DFT results

harmonic transition-state theory on RPBE//rev-vdW-DF2 gives the reaction RhCp(CO)2* → RhCp(CO)* + CO* on Rh(111) (remark: an adsorbate's ring lies on the surface, and has nearly left its metal; it probably has a faster way to split) a 300 °C reverse rate constant per site at unit coverages, log10(k/s⁻¹) of 12.4.
rev-vdW-DF2 predicts that AlH$_{3}$ adsorbed on the Pt(111) surface (remark: this method missed its lab check) has an adsorption energy E$_{ads}$ (negative = bound) of -3.54 eV and a formation energy referenced to solid aluminum and H$_{2}$ gas of -2.16 eV.
r²SCAN+rVV10 predicts that a free-standing (011) film of 8 cation layers cut from polar orthorhombic (Pca21) HfO2 (polar axis c, with 3 × (O replaced by 2 F) on each face per 37 Å² cell) (remark: not checked against measurements) has a ratio of mid-film to bulk polar displacement along the bulk polar direction of 63 % and a polar cation shift u$_{⊥}$ w.r.t. anions (film center, toward the + face) of 0.094 Å.
r²SCAN gives a Sb-on-B substitution in B$_{2}$Zr [P6/mmm, hexagonal] a partial charge on antimony from Bader analysis of -0.75 e, a local magnetic moment on Sb of 0 μ_B, a relaxation volume ΔV$_{rel}$ of 19.4 Å^3, a shortest Sb-B interatomic distance of 2.12 Å and a shortest Sb-Zr interatomic distance of 2.69 Å.